Simulation summary

| compound | space group | functional | lowest Γ-point optical phonon frequency (r2SCAN, negative if imaginary) [cm⁻¹] | ω_max(Γ) (r2SCAN, no LO-TO splitting) [cm⁻¹] | lowest wavenumber of the cell-doubling phonons calculated with r2SCAN (negative if imaginary) [cm⁻¹] | largest imaginary phonon frequency (r2SCAN, given as negative, 0 if none) [cm⁻¹] | highest phonon frequency calculated with r2SCAN [cm⁻¹] | r²SCAN mean phonon frequency [cm⁻¹] |
|---|---|---|---|---|---|---|---|---|
| CsMgBr3 | P6_3/mmc | r²SCAN, harmonic | 32 | 326 | 13 | 0 | 326 | 109 |